Relaxed structures from a DFT study of SiH2I adsorbed on Ni/Si-terminated NiSi(111) precovered with 1.7 CH2CHCH2 per nm²

They can include metastable forms and reference structures, such as a clean host or a free molecule. Learned potentials proposed many of the starting structures, and made any amorphous part.

A slab (C6H12INi42Si49), relaxed in rev-vdW-DF2 with the first 51 atoms held:
110
Lattice="12.2077 0 0 -3.6401 9.4845 0 0 0 25" pbc="T T F"
Si 10.925 0.632 6
Si 5.643 3.794 6
Si 0.36 6.955 6
Ni 10.224 2.833 6.214
Ni 4.942 5.995 6.214
Ni -0.341 9.156 6.214
Si 5.426 0.475 6.349
Si 0.144 3.637 6.349
Si 7.069 6.798 6.349
Si 1.746 1.488 6.425
Si 8.671 4.65 6.425
Si 3.389 7.811 6.425
Ni 3.874 2.291 6.56
Ni -1.409 5.453 6.56
Ni 5.516 8.614 6.56
Si 8.455 1.331 6.774
Si 3.172 4.492 6.774
Si -2.11 7.654 6.774
Ni 6.365 2.25 7.511
Ni 1.083 5.412 7.511
Ni 8.008 8.573 7.511
Ni -0.119 1.743 7.78
Ni 6.806 4.905 7.78
Ni 1.523 8.066 7.78
Si 9.998 2.662 8.517
Si 4.716 5.824 8.517
Si -0.567 8.985 8.517
Ni 2.372 1.702 8.731
Ni 9.297 4.863 8.731
Ni 4.015 8.025 8.731
Si 6.102 0.357 8.942
Si 4.499 2.505 8.866
Si 0.82 3.518 8.942
Si -0.783 5.667 8.866
Si 7.745 6.68 8.942
Si 6.142 8.828 8.866
Ni 8.229 1.16 9.077
Ni 2.947 4.321 9.077
Ni -2.336 7.483 9.077
Si 0.603 0.2 9.291
Si 7.528 3.361 9.291
Si 2.246 6.522 9.291
Ni 10.721 1.119 10.028
Ni 5.438 4.28 10.028
Ni 0.156 7.441 10.028
Ni 4.236 0.612 10.296
Ni -1.046 3.773 10.296
Ni 5.879 6.934 10.296
Si 2.147 1.531 11.033
Si 9.072 4.692 11.033
Si 3.789 7.854 11.033
Ni 1.423 3.724 11.249
Ni 8.364 6.908 11.235
Ni 6.728 0.586 11.26
Si 8.873 1.368 11.411
Si 5.17 2.387 11.437
Si 3.562 4.501 11.426
Si -0.095 5.548 11.448
Si -1.707 7.681 11.415
Si 6.834 8.703 11.467
Ni 0.401 0.016 11.579
Ni 7.325 3.176 11.594
Ni 2.059 6.343 11.579
Si 6.654 5.399 11.728
Si 1.349 8.565 11.714
Si -0.346 2.232 11.841
Ni 9.77 3.155 12.622
Ni 4.493 6.248 12.582
Ni -0.843 9.434 12.592
Ni 3.28 2.603 12.825
Ni -1.996 5.831 12.812
Ni 4.932 8.893 12.821
Si 6.516 0.218 13.642
Ni 5.747 2.432 13.646
Si 1.265 3.458 13.613
Si 8.191 6.634 13.645
Ni 0.609 5.72 13.651
Ni 7.428 8.857 13.692
Ni 1.103 8.229 13.844
Si 9.469 1.173 13.936
Ni 6.501 4.973 13.86
Si 0.984 0.388 14.007
Si 7.85 3.152 13.995
Si 4.34 4.258 14.037
Si 2.723 6.737 14.027
Ni -0.605 1.997 14.104
Si -0.968 7.419 14.108
Si -1.101 4.334 14.215
Si 5.819 7.233 14.242
Si 4.077 0.948 14.264
C 1.833 0.058 15.761
H -0.602 1.811 15.78
C 3.75 4.855 15.774
C 3.575 6.381 15.758
C -1.623 8.018 15.82
C 3.142 0.845 15.942
C 4.897 7.149 15.927
H 2.801 4.363 16.036
H -2.576 7.521 16.057
Si -1.211 3.222 16.218
H 4.705 8.194 16.223
H 2.923 1.882 16.251
H 1.098 0.39 16.519
H 4.509 4.543 16.515
H 2.855 6.695 16.537
H -0.883 7.725 16.588
H 3.771 0.39 16.727
H 5.525 6.686 16.709
H 9.718 2.853 16.895
I 0.419 3.895 17.97

A slab (C6H12INi42Si49), relaxed in rev-vdW-DF2 with the first 51 atoms held:
110
Lattice="12.2077 0 0 -3.6401 9.4845 0 0 0 25" pbc="T T F"
Si 10.925 0.632 6
Si 5.643 3.794 6
Si 0.36 6.955 6
Ni 10.224 2.833 6.214
Ni 4.942 5.995 6.214
Ni -0.341 9.156 6.214
Si 5.426 0.475 6.349
Si 0.144 3.637 6.349
Si 7.069 6.798 6.349
Si 1.746 1.488 6.425
Si 8.671 4.65 6.425
Si 3.389 7.811 6.425
Ni 3.874 2.291 6.56
Ni -1.409 5.453 6.56
Ni 5.516 8.614 6.56
Si 8.455 1.331 6.774
Si 3.172 4.492 6.774
Si -2.11 7.654 6.774
Ni 6.365 2.25 7.511
Ni 1.083 5.412 7.511
Ni 8.008 8.573 7.511
Ni -0.119 1.743 7.78
Ni 6.806 4.905 7.78
Ni 1.523 8.066 7.78
Si 9.998 2.662 8.517
Si 4.716 5.824 8.517
Si -0.567 8.985 8.517
Ni 2.372 1.702 8.731
Ni 9.297 4.863 8.731
Ni 4.015 8.025 8.731
Si 6.102 0.357 8.942
Si 4.499 2.505 8.866
Si 0.82 3.518 8.942
Si -0.783 5.667 8.866
Si 7.745 6.68 8.942
Si 6.142 8.828 8.866
Ni 8.229 1.16 9.077
Ni 2.947 4.321 9.077
Ni -2.336 7.483 9.077
Si 0.603 0.2 9.291
Si 7.528 3.361 9.291
Si 2.246 6.522 9.291
Ni 10.721 1.119 10.028
Ni 5.438 4.28 10.028
Ni 0.156 7.441 10.028
Ni 4.236 0.612 10.296
Ni -1.046 3.773 10.296
Ni 5.879 6.934 10.296
Si 2.147 1.531 11.033
Si 9.072 4.692 11.033
Si 3.789 7.854 11.033
Ni 8.366 6.901 11.234
Ni 6.727 0.583 11.267
Ni 1.425 3.736 11.269
Si 8.877 1.342 11.433
Si 5.174 2.385 11.433
Si 3.565 4.491 11.436
Si -1.713 7.665 11.428
Si -0.095 5.545 11.454
Si 6.843 8.698 11.492
Ni 0.403 0.022 11.599
Ni 7.328 3.169 11.585
Ni 2.061 6.338 11.578
Si 6.656 5.395 11.73
Si 1.351 8.558 11.713
Si -0.323 2.232 11.753
Ni 9.766 3.137 12.578
Ni 4.497 6.239 12.578
Ni -0.831 9.417 12.588
Ni 3.288 2.585 12.828
Ni -1.972 5.785 12.824
Ni 4.939 8.896 12.828
Si 6.524 0.192 13.649
Ni 5.768 2.413 13.635
Si 8.211 6.622 13.649
Si 1.25 3.384 13.658
Ni 0.593 5.66 13.651
Ni 7.443 8.851 13.721
Ni 1.109 8.194 13.838
Ni -0.581 1.919 13.903
Ni 6.519 4.957 13.861
Si 1.021 0.394 14.039
Si 9.503 1.171 14.01
Si 7.88 3.136 13.976
Si 4.36 4.234 14.034
Si 2.709 6.682 14.031
Si -0.964 7.381 14.11
Si -1.099 4.176 14.245
Si 5.829 7.226 14.237
Si 4.103 0.925 14.256
C 1.877 0.047 15.774
C 3.777 4.823 15.776
C 3.586 6.347 15.757
C -1.594 8.005 15.827
C 3.194 0.821 15.945
C 4.902 7.126 15.92
H 2.833 4.322 16.043
H -2.55 7.52 16.074
H 4.703 8.17 16.218
H 2.986 1.857 16.263
H 1.149 0.386 16.534
Si 10.521 4.038 16.519
H 4.543 4.519 16.514
H 2.867 6.656 16.537
H -0.855 7.705 16.592
H 3.83 0.356 16.719
H 5.534 6.67 16.703
H 9.608 2.901 16.849
H 9.947 5.292 17.103
I 0.402 3.606 17.819

A slab (C6H12INi42Si49), relaxed in rev-vdW-DF2 with the first 51 atoms held:
110
Lattice="12.2077 0 0 -3.6401 9.4845 0 0 0 25" pbc="T T F"
Si 10.925 0.632 6
Si 5.643 3.794 6
Si 0.36 6.955 6
Ni 10.224 2.833 6.214
Ni 4.942 5.995 6.214
Ni -0.341 9.156 6.214
Si 5.426 0.475 6.349
Si 0.144 3.637 6.349
Si 7.069 6.798 6.349
Si 1.746 1.488 6.425
Si 8.671 4.65 6.425
Si 3.389 7.811 6.425
Ni 3.874 2.291 6.56
Ni -1.409 5.453 6.56
Ni 5.516 8.614 6.56
Si 8.455 1.331 6.774
Si 3.172 4.492 6.774
Si -2.11 7.654 6.774
Ni 6.365 2.25 7.511
Ni 1.083 5.412 7.511
Ni 8.008 8.573 7.511
Ni -0.119 1.743 7.78
Ni 6.806 4.905 7.78
Ni 1.523 8.066 7.78
Si 9.998 2.662 8.517
Si 4.716 5.824 8.517
Si -0.567 8.985 8.517
Ni 2.372 1.702 8.731
Ni 9.297 4.863 8.731
Ni 4.015 8.025 8.731
Si 6.102 0.357 8.942
Si 4.499 2.505 8.866
Si 0.82 3.518 8.942
Si -0.783 5.667 8.866
Si 7.745 6.68 8.942
Si 6.142 8.828 8.866
Ni 8.229 1.16 9.077
Ni 2.947 4.321 9.077
Ni -2.336 7.483 9.077
Si 0.603 0.2 9.291
Si 7.528 3.361 9.291
Si 2.246 6.522 9.291
Ni 10.721 1.119 10.028
Ni 5.438 4.28 10.028
Ni 0.156 7.441 10.028
Ni 4.236 0.612 10.296
Ni -1.046 3.773 10.296
Ni 5.879 6.934 10.296
Si 2.147 1.531 11.033
Si 9.072 4.692 11.033
Si 3.789 7.854 11.033
Ni 8.371 6.913 11.197
Ni 6.719 0.588 11.276
Ni 1.431 3.74 11.28
Si 8.863 1.334 11.428
Si 5.158 2.391 11.414
Si -0.098 5.546 11.446
Si -1.714 7.666 11.414
Si 3.575 4.503 11.457
Si 6.834 8.699 11.494
Ni 0.393 0.014 11.602
Ni 7.302 3.2 11.621
Ni 2.053 6.338 11.575
Si -0.312 2.228 11.75
Si 1.346 8.558 11.711
Si 6.663 5.418 11.759
Ni 9.767 3.117 12.548
Ni 4.505 6.247 12.603
Ni -0.846 9.411 12.588
Ni 3.305 2.597 12.834
Ni -1.979 5.785 12.81
Ni 4.931 8.885 12.829
Ni 5.73 2.363 13.622
Si 8.216 6.658 13.568
Si 6.499 0.15 13.651
Si 1.269 3.354 13.663
Ni 0.574 5.636 13.66
Ni 7.422 8.831 13.742
Ni 1.083 8.171 13.829
Ni -0.586 1.919 13.912
Si 7.868 2.915 13.922
Si 1.006 0.382 14.033
Si 9.52 1.129 14.048
Ni 6.65 4.885 13.961
Si 2.686 6.665 14.017
Si -1.089 4.152 14.139
Si 4.436 4.256 14.088
Si -0.989 7.38 14.108
Si 4.076 0.904 14.258
Si 5.783 7.214 14.283
C 1.847 0.038 15.776
C 3.712 4.829 15.786
C 3.504 6.356 15.764
C -1.626 7.996 15.828
C 3.166 0.809 15.947
C 4.792 7.181 15.935
H 2.751 4.327 15.985
Si 7.432 4.801 16.04
H -2.583 7.513 16.073
H 4.539 8.231 16.162
H 2.967 1.848 16.259
H 1.116 0.371 16.535
H 2.767 6.658 16.53
I 10.032 4.236 16.639
H 4.421 4.525 16.58
H -0.887 7.694 16.593
H 3.801 0.346 16.723
H 7.562 6.097 16.796
H 5.397 6.802 16.777
H 6.931 3.808 17.053

A slab (C6H12INi42Si49), relaxed in rev-vdW-DF2 with the first 51 atoms held:
110
Lattice="12.2077 0 0 -3.6401 9.4845 0 0 0 25" pbc="T T F"
Si 10.925 0.632 6
Si 5.643 3.794 6
Si 0.36 6.955 6
Ni 10.224 2.833 6.214
Ni 4.942 5.995 6.214
Ni -0.341 9.156 6.214
Si 5.426 0.475 6.349
Si 0.144 3.637 6.349
Si 7.069 6.798 6.349
Si 1.746 1.488 6.425
Si 8.671 4.65 6.425
Si 3.389 7.811 6.425
Ni 3.874 2.291 6.56
Ni -1.409 5.453 6.56
Ni 5.516 8.614 6.56
Si 8.455 1.331 6.774
Si 3.172 4.492 6.774
Si -2.11 7.654 6.774
Ni 6.365 2.25 7.511
Ni 1.083 5.412 7.511
Ni 8.008 8.573 7.511
Ni -0.119 1.743 7.78
Ni 6.806 4.905 7.78
Ni 1.523 8.066 7.78
Si 9.998 2.662 8.517
Si 4.716 5.824 8.517
Si -0.567 8.985 8.517
Ni 2.372 1.702 8.731
Ni 9.297 4.863 8.731
Ni 4.015 8.025 8.731
Si 6.102 0.357 8.942
Si 4.499 2.505 8.866
Si 0.82 3.518 8.942
Si -0.783 5.667 8.866
Si 7.745 6.68 8.942
Si 6.142 8.828 8.866
Ni 8.229 1.16 9.077
Ni 2.947 4.321 9.077
Ni -2.336 7.483 9.077
Si 0.603 0.2 9.291
Si 7.528 3.361 9.291
Si 2.246 6.522 9.291
Ni 10.721 1.119 10.028
Ni 5.438 4.28 10.028
Ni 0.156 7.441 10.028
Ni 4.236 0.612 10.296
Ni -1.046 3.773 10.296
Ni 5.879 6.934 10.296
Si 2.147 1.531 11.033
Si 9.072 4.692 11.033
Si 3.789 7.854 11.033
Ni 6.725 0.579 11.232
Ni 1.447 3.747 11.271
Ni 8.35 6.896 11.267
Si 8.852 1.341 11.429
Si 3.601 4.508 11.441
Si -0.113 5.547 11.429
Si -1.718 7.653 11.434
Si 5.199 2.374 11.492
Si 6.83 8.706 11.454
Ni 0.42 0.016 11.573
Ni 7.327 3.182 11.597
Ni 2.044 6.324 11.577
Si -0.291 2.236 11.712
Si 1.378 8.557 11.728
Si 6.595 5.392 11.757
Ni 9.731 3.094 12.589
Ni 4.479 6.308 12.601
Ni -0.789 9.401 12.578
Ni 3.296 2.575 12.833
Ni -1.996 5.748 12.826
Ni 4.952 8.949 12.836
Si 6.564 0.295 13.645
Si 1.238 3.356 13.65
Ni 0.473 5.571 13.635
Si 8.177 6.548 13.648
Ni 7.53 8.829 13.645
Ni 5.796 2.529 13.723
Ni -0.533 1.875 13.838
Ni 6.342 5.089 13.915
Ni 1.225 8.113 13.854
Si 1.074 0.371 14.029
Si 7.936 3.549 14.035
Si 4.215 4.336 14.023
Si 2.578 6.276 13.963
Si -0.932 7.395 14.04
Si 9.605 1.064 14.108
Si 4.186 0.899 14.235
Si 5.84 7.352 14.244
Si -1.188 4.086 14.258
C 1.942 0.029 15.76
C 8.974 1.68 15.826
C 8.791 3.205 15.773
C -1.53 7.986 15.783
C 3.269 0.789 15.922
C 10.103 3.988 15.945
H -2.484 7.496 16.033
H 8.024 1.184 16.081
H 3.084 1.831 16.233
H 9.892 5.027 16.252
H 1.228 0.355 16.538
H 8.059 3.532 16.534
H -0.777 7.671 16.529
H 9.721 1.39 16.588
Si 5.56 7.306 16.581
H 3.904 0.318 16.693
H 10.738 3.534 16.726
H 5.895 5.988 17.203
I 3.211 7.782 17.324
H 6.395 8.353 17.254

A slab (C6H12INi42Si49), relaxed in rev-vdW-DF2 with the first 51 atoms held:
110
Lattice="12.2077 0 0 -3.6401 9.4845 0 0 0 25" pbc="T T F"
Si 10.925 0.632 6
Si 5.643 3.794 6
Si 0.36 6.955 6
Ni 10.224 2.833 6.214
Ni 4.942 5.995 6.214
Ni -0.341 9.156 6.214
Si 5.426 0.475 6.349
Si 0.144 3.637 6.349
Si 7.069 6.798 6.349
Si 1.746 1.488 6.425
Si 8.671 4.65 6.425
Si 3.389 7.811 6.425
Ni 3.874 2.291 6.56
Ni -1.409 5.453 6.56
Ni 5.516 8.614 6.56
Si 8.455 1.331 6.774
Si 3.172 4.492 6.774
Si -2.11 7.654 6.774
Ni 6.365 2.25 7.511
Ni 1.083 5.412 7.511
Ni 8.008 8.573 7.511
Ni -0.119 1.743 7.78
Ni 6.806 4.905 7.78
Ni 1.523 8.066 7.78
Si 9.998 2.662 8.517
Si 4.716 5.824 8.517
Si -0.567 8.985 8.517
Ni 2.372 1.702 8.731
Ni 9.297 4.863 8.731
Ni 4.015 8.025 8.731
Si 6.102 0.357 8.942
Si 4.499 2.505 8.866
Si 0.82 3.518 8.942
Si -0.783 5.667 8.866
Si 7.745 6.68 8.942
Si 6.142 8.828 8.866
Ni 8.229 1.16 9.077
Ni 2.947 4.321 9.077
Ni -2.336 7.483 9.077
Si 0.603 0.2 9.291
Si 7.528 3.361 9.291
Si 2.246 6.522 9.291
Ni 10.721 1.119 10.028
Ni 5.438 4.28 10.028
Ni 0.156 7.441 10.028
Ni 4.236 0.612 10.296
Ni -1.046 3.773 10.296
Ni 5.879 6.934 10.296
Si 2.147 1.531 11.033
Si 9.072 4.692 11.033
Si 3.789 7.854 11.033
Ni 6.727 0.583 11.202
Ni 8.375 6.885 11.229
Ni 1.439 3.755 11.266
Si 8.851 1.347 11.421
Si 3.588 4.499 11.401
Si -0.108 5.554 11.416
Si -1.707 7.676 11.436
Si 5.201 2.372 11.492
Si 6.83 8.687 11.48
Ni 0.408 0.018 11.57
Ni 7.323 3.185 11.598
Ni 2.041 6.355 11.613
Si -0.293 2.238 11.714
Si 6.604 5.402 11.775
Si 1.364 8.57 11.787
Ni 4.495 6.29 12.509
Ni 9.717 3.107 12.596
Ni -0.803 9.424 12.607
Ni 3.284 2.585 12.796
Ni -1.982 5.764 12.821
Ni 4.941 8.951 12.835
Si 6.563 0.39 13.576
Si 1.224 3.354 13.64
Ni 0.468 5.581 13.618
Si 8.191 6.577 13.621
Ni 5.78 2.568 13.742
Ni 7.481 8.842 13.689
Ni -0.564 1.891 13.839
Ni 6.334 5.13 13.948
Si 1.021 0.367 14.025
Si 7.93 3.591 14.047
Si 4.23 4.314 14.017
Si 2.64 6.118 13.974
Ni 1.219 8.225 13.987
Si 9.565 1.098 14.101
Si -0.935 7.426 14.054
Si 5.827 7.325 14.209
Si 4.106 1.001 14.274
Si -1.194 4.104 14.259
H 1.16 8.324 15.614
C 1.864 0.061 15.762
C 8.947 1.709 15.826
C 8.787 3.236 15.782
Si 2.574 7.556 15.792
C -1.578 8.016 15.782
C 3.141 0.905 15.939
C 10.108 4.006 15.95
H -2.536 7.525 16.015
H 7.99 1.228 16.075
H 2.868 1.941 16.206
H 9.911 5.044 16.267
H 3.531 8.561 16.345
H 1.127 0.357 16.53
H 8.062 3.571 16.545
H -0.843 7.702 16.547
H 9.692 1.397 16.581
H 10.747 3.543 16.723
H 3.773 0.508 16.753
I 1.801 6.198 17.762
